First-principles data

BeSnSb2 (I-42d, tetragonal)
functional: r2SCAN
C33: 84.94 GPa
C44: 41.69 GPa
ν (Hill average): 0.229
vL (polycrystal): 4.235 km s⁻¹
transverse elastic wave velocity in the polycrystal: 2.513 km s⁻¹
Debye characteristic temperature from elastic data: 272.0 K

V4SnB2Se (P-6m2, hexagonal)
functional: PBEsol
C33: 285.4 GPa
C44: 142.8 GPa
ν (Hill average): 0.241
vL (polycrystal): 6.740 km s⁻¹
transverse elastic wave velocity in the polycrystal: 3.936 km s⁻¹
Debye characteristic temperature from elastic data: 553.9 K

KSrTlCl6 (P312, trigonal)
functional: PBEsol
C33: 11.48 GPa
C44: 5.64 GPa
ν (Hill average): 0.332
vL (polycrystal): 2.514 km s⁻¹
transverse elastic wave velocity in the polycrystal: 1.259 km s⁻¹
Debye characteristic temperature from elastic data: 131.8 K

KInMo2O8 (P-3m1)
functional: PBEsol
C33: 31.50 GPa
C44: 10.94 GPa
ν (Hill average): 0.283
vL (polycrystal): 3.763 km s⁻¹
transverse elastic wave velocity in the polycrystal: 2.069 km s⁻¹
Debye characteristic temperature from elastic data: 262.8 K

BaAuSi2Ge (I4mm)
functional: PBEsol
C33: 127.2 GPa
C44: 56.61 GPa
direction-averaged Drude plasma frequency: 4.925 eV
in-plane Drude plasma frequency: 5.809 eV
Drude ħω_p (c-axis component): 2.297 eV
orientationally averaged ρλ figure of merit: 18.99 10⁻¹⁶ Ω m²

Mg3Pd2AuGa3 (P-62m, hexagonal)
functional: PBEsol
C33: 100.2 GPa
C44: 44.44 GPa
ν (Hill average): 0.317
vL (polycrystal): 4.369 km s⁻¹
transverse elastic wave velocity in the polycrystal: 2.261 km s⁻¹
Debye characteristic temperature from elastic data: 295.5 K

Ga2AlN3 (P-3m1)
functional: PBEsol
C33: 564.4 GPa
C44: 142.6 GPa
ν (Hill average): 0.217
vL (polycrystal): 8.572 km s⁻¹
transverse elastic wave velocity in the polycrystal: 5.154 km s⁻¹
Debye characteristic temperature from elastic data: 814.7 K

HfVTi2N4 (I4/mmm, tetragonal)
functional: PBEsol
remark: not the ground state; doubtful
C33: 642.8 GPa
C44: 136.0 GPa
ν (Hill average): 0.253
vL (polycrystal): 8.072 km s⁻¹
transverse elastic wave velocity in the polycrystal: 4.641 km s⁻¹
Debye characteristic temperature from elastic data: 719.4 K

Sc2IrNi3 (R-3m, rhombohedral)
functional: PBEsol
C33: 307.9 GPa
C44: 72.02 GPa
direction-averaged Drude plasma frequency: 3.791 eV
in-plane Drude plasma frequency: 3.784 eV
Drude ħω_p (c-axis component): 3.803 eV
orientationally averaged ρλ figure of merit: 9.949 10⁻¹⁶ Ω m²

TiMo2Se6 (P3m1)
functional: rVV10
C33: 48.42 GPa
C44: 12.13 GPa
ν (Hill average): 0.267

Ti4Rh (R-3m, rhombohedral)
functional: PBEsol
C33: 271.9 GPa
C44: 70.98 GPa
direction-averaged Drude plasma frequency: 3.378 eV
in-plane Drude plasma frequency: 3.502 eV
orientationally averaged ρλ figure of merit: 11.62 10⁻¹⁶ Ω m²
in-plane ρλ product: 10.52 10⁻¹⁶ Ω m²

SrZn2GaGe (I4mm, tetragonal)
functional: HSE06
C33: 117.2 GPa
C44: 54.23 GPa
ν (Hill average): 0.187
vL (polycrystal): 4.499 km s⁻¹
transverse elastic wave velocity in the polycrystal: 2.791 km s⁻¹
Debye characteristic temperature from elastic data: 334.8 K

Mg3TaRh4 (R-3m, rhombohedral)
functional: PBEsol
C33: 286.1 GPa
C44: 72.17 GPa
ν (Hill average): 0.284
vL (polycrystal): 5.341 km s⁻¹
transverse elastic wave velocity in the polycrystal: 2.933 km s⁻¹
Debye characteristic temperature from elastic data: 396.2 K

SrRhAl4Si2 (P4/mmm)
functional: PBEsol
C33: 162.7 GPa
C44: 63.47 GPa
ν (Hill average): 0.248
vL (polycrystal): 6.488 km s⁻¹
transverse elastic wave velocity in the polycrystal: 3.754 km s⁻¹
Debye characteristic temperature from elastic data: 472.2 K

NaLiCdSnTe4 (I-4)
functional: vdW-DF-cx
C33: 21.30 GPa
C44: 7.59 GPa
maximum zone-centre phonon frequency ω_max of the modelled cell: 338.3 cm⁻¹
ν (Hill average): 0.394
vL (polycrystal): 2.592 km s⁻¹
transverse elastic wave velocity in the polycrystal: 1.086 km s⁻¹

Y2ZnAl3 (P6_3/mmc, hexagonal)
functional: HSE06
C33: 124.2 GPa
C44: 53.29 GPa
ν (Hill average): 0.217
vL (polycrystal): 5.769 km s⁻¹
transverse elastic wave velocity in the polycrystal: 3.470 km s⁻¹
Debye characteristic temperature from elastic data: 420.2 K